Calculated properties

Within ωB97M-V/SMD//B3LYP-D4, the first intermediate in the aqueous cleavage of the Si-N bond of Si(NH2)3-N(SiH3)2 (a cluster model of silicon nitride) by HF with HCl (3 further explicit waters, etchant at 1 mol/L, its parts already together, associative path; at this point: adduct) is found to have a Si(central)–N(leaving) Wiberg index of 0.74, a net atomic charge of the silicon centre from intrinsic atomic orbitals of 1.72 e, a leaving-nitrogen IAO charge of -1.33 e and a Si-O WBO (newly formed bond) of 0.41. Within ωB97M-V/SMD//B3LYP-D4, the first intermediate in the aqueous cleavage of the Si-N bond of Si(NHSiH3)F2-NHSiH3 (a cluster model of silicon nitride) by HF2⁻ (3 further explicit waters, etchant at 1 mol/L, associative path; at this point: adduct) is found to have a Si(central)–N(leaving) Wiberg index of 0.71, a net atomic charge of the silicon centre from intrinsic atomic orbitals of 1.89 e and a leaving-nitrogen IAO charge of -1.17 e. the first intermediate in the aqueous cleavage of the Si-N bond of Si(NH2)3-NHSi(OH)3 (a cluster model of silicon nitride) by HF with H3O⁺ (3 further explicit waters, etchant at 1 mol/L, its parts already together, associative path; at this point: adduct) was studied in ωB97M-V/SMD//B3LYP-D4, where its Si(central)–N(leaving) Wiberg index equals 0.77, its net atomic charge of the silicon centre from intrinsic atomic orbitals equals 1.80 e, its leaving-nitrogen IAO charge equals -1.21 e and its Si-F WBO (newly formed bond) equals 0.58. Within ωB97M-V/SMD//B3LYP-D4, the second transition state in the aqueous cleavage of the Si-N bond of Si(SiH3)(NH2)2-NHSiH3 (a cluster model of silicon-rich nitride) by HF2⁻ (3 further explicit waters, etchant at 1 mol/L, associative path; at this point: Si-F forms) is found to have a Si(central)–N(leaving) Wiberg index of 0.67, a net atomic charge of the silicon centre from intrinsic atomic orbitals of 1.45 e, a leaving-nitrogen IAO charge of -1.19 e and a forming-bond Si–F Wiberg index of 0.20.